First-principles data

crystal  space group  system  theory  result
GaO(CH$_4$N$_2$)(CH$_4$PO$_3$N$_2$)(CH$_5$PO$_3$N$_2$)$_2$(OH)$_2$  P1, #1  -  r2SCAN+rVV10  volume 8.8 Å³/atom
spinel zinc gallate  -  NSP calculation  HSE06  formation energy -1.89 eV/atom